DFT results

Calculations on Hf$_{4}$Ta$_{2}$NbC$_{7}$ (hafnium tantalum niobium carbide) (C2/m) with PET-MAD-S 1.6 (machine-learned potential) yield a shear modulus (Hill average) of 165.7 GPa, a Young's modulus (Hill average) of 403.9 GPa, a highest zone-centre vibration of the computed cell of 655.1 cm⁻¹, an energy of mixing from Hf4Nb3C7 and Hf4Ta3C7 in the C2/m structure of -2.929 meV/atom, a Poisson's ratio (Hill average) of 0.219 and a longitudinal speed of sound in a polycrystal of 6.050 km/s.

Calculations on In$_{8}$S$_{2}$Se$_{5}$Te (Pm) with rVV10 yield a shear modulus (Hill average) of 13.71 GPa, a Young's modulus (Hill average) of 35.25 GPa and a Poisson's ratio (Hill average) of 0.286.

With PET-OMAD-S+D3(BJ) (machine-learned potential), we obtain for MgHgPb$_{2}$P$_{4}$ (magnesium mercury lead phosphide) (I-4) a shear modulus (Hill average) of 20.65 GPa, a Young's modulus (Hill average) of 55.36 GPa, an elastic constant C11 of 73.68 GPa, an elastic constant C12 of 50.68 GPa, an elastic constant C13 of 49.09 GPa and an elastic constant C33 of 75.59 GPa.

Calculations on Cu2CdSnBi2 (P-4m2) with MACE-MPA-0 (machine-learned potential) yield a shear modulus (Hill average) of 11.81 GPa, a Young's modulus (Hill average) of 33.00 GPa, an energy of mixing from CuSnBi and CuCdBi in the F-43m structure of -1.847 meV/atom, a Poisson's ratio (Hill average) of 0.397, a longitudinal speed of sound in a polycrystal of 2.787 km/s and a transverse speed of sound in a polycrystal of 1.154 km/s.

With PET-OMAD-S (machine-learned potential), we obtain for In3Al2P2N2As (Pm) a shear modulus (Hill average) of 36.61 GPa, a Young's modulus (Hill average) of 96.49 GPa, a highest zone-centre vibration of the computed cell of 632.4 cm⁻¹, an energy of mixing from In3Al2N4As and In3Al2P4As in the R3m structure of 90.78 meV/atom, a Poisson's ratio (Hill average) of 0.318 and a Vickers hardness (empirical estimate) of 5.527 GPa.

Calculations on FMoO$_{4}$Sc (C2/m) with PET-OMAD-S (machine-learned potential) yield a shear modulus (Hill average) of 9.68 GPa, a Young's modulus (Hill average) of 26.04 GPa, a Poisson's ratio (Hill average) of 0.345, a longitudinal speed of sound in a polycrystal of 3.617 km/s, a transverse speed of sound in a polycrystal of 1.759 km/s and an elastic Debye temperature of 228.9 K.

With MACE-MPA-0 (machine-learned potential), we obtain for the Ta-Co-Al compound Ta$_{4}$CoAl (P4/mcc) a shear modulus (Hill average) of 80.81 GPa, a Young's modulus (Hill average) of 215.7 GPa, an elastic constant C11 of 317.9 GPa, an elastic constant C12 of 180.1 GPa, an elastic constant C13 of 157.4 GPa and an elastic constant C33 of 332.3 GPa.

With PET-OMat-S (machine-learned potential), we obtain for the Pu-Ta-Rh compound Pu$_{2}$TaRh$_{9}$ (P-3m1) a shear modulus (Hill average) of 87.07 GPa, a Young's modulus (Hill average) of 232.1 GPa, a highest zone-centre vibration of the computed cell of 215.3 cm⁻¹, an energy of mixing from PuRh3 and TaRh3 in the Pm-3m structure of 142.0 meV/atom, a Poisson's ratio (Hill average) of 0.333 and a longitudinal speed of sound in a polycrystal of 4.970 km/s.

With MACE-MPA-0 (machine-learned potential), we obtain for Pd2NiAu3Sn6 (C2/m) a shear modulus (Hill average) of 25.63 GPa, a Young's modulus (Hill average) of 69.87 GPa, a Poisson's ratio (Hill average) of 0.363, a longitudinal speed of sound in a polycrystal of 3.437 km/s, a transverse speed of sound in a polycrystal of 1.593 km/s and an elastic Debye temperature of 191.9 K.

With DFT (PBEsol), we obtain for S$_{2}$SeY$_{2}$ (Immm) a shear modulus (Hill average) of 26.13 GPa, a Young's modulus (Hill average) of 67.49 GPa, a Poisson's ratio (Hill average) of 0.292, a longitudinal speed of sound in a polycrystal of 4.719 km/s and a transverse speed of sound in a polycrystal of 2.559 km/s.

With EAM (force field), we obtain for Ti3WCu2 (P4/mmm) (remark: doubtful: it relaxed to a cell whose proportions differ from the given one's by over 8%) a shear modulus (Hill average) of 56.87 GPa, a Young's modulus (Hill average) of 150.4 GPa, an elastic constant C11 of 187.7 GPa, an elastic constant C12 of 120.7 GPa, an elastic constant C13 of 121.8 GPa and an elastic constant C33 of 168.3 GPa.

Calculations on the Ti-Ni-Cu compound TiNiCu$_{2}$ (P4/nmm) with PET-OMat-S (machine-learned potential) yield a shear modulus (Hill average) of 49.70 GPa, a Young's modulus (Hill average) of 134.0 GPa, an elastic constant C11 of 177.4 GPa, an elastic constant C12 of 159.2 GPa, an elastic constant C13 of 98.30 GPa and an elastic constant C33 of 255.3 GPa.

Calculations on GePdPtSi$_{3}$V$_{6}$ (Pm) with PET-OMat-S (machine-learned potential) yield a shear modulus (Hill average) of 54.73 GPa, a Young's modulus (Hill average) of 148.5 GPa, a highest zone-centre vibration of the computed cell of 418.0 cm⁻¹, an energy of mixing from PtPdV6Si4 and PtPdV6Ge4 in the Pm structure of 4.751 meV/atom, a Poisson's ratio (Hill average) of 0.357 and a longitudinal speed of sound in a polycrystal of 5.667 km/s.

Calculations on Au$_{2}$CdO$_{4}$ (gold cadmium oxide) (I4$_{1}$/a) with MACE-MPA-0 (machine-learned potential) yield a shear modulus (Hill average) of 38.12 GPa, a Young's modulus (Hill average) of 101.7 GPa, an elastic constant C11 of 166.2 GPa, an elastic constant C12 of 79.10 GPa, an elastic constant C13 of 66.54 GPa and an elastic constant C33 of 164.3 GPa.

With PET-OMat-S (machine-learned potential), we obtain for Rb2Li2SeTe (P4mm) a shear modulus (Hill average) of 12.02 GPa, a Young's modulus (Hill average) of 29.79 GPa, an elastic constant C11 of 36.94 GPa, an elastic constant C12 of 10.17 GPa, an elastic constant C13 of 12.28 GPa and an elastic constant C33 of 28.70 GPa.

Calculations on CsCaHCl2 (P4/mmm) with PET-MAD-S 1.6 (machine-learned potential) yield a shear modulus (Hill average) of 15.81 GPa, a Young's modulus (Hill average) of 39.59 GPa, an elastic constant C11 of 62.56 GPa, an elastic constant C12 of 9.41 GPa, an elastic constant C13 of 13.79 GPa and an elastic constant C33 of 42.48 GPa.